Simulation summary

In4PbBi3 (110) surface (No. 140); r2SCAN+rVV10; work function Φ 4.2 eV
L21 Ru2VGe (331) surface; r²SCAN; work function Φ 4.3 eV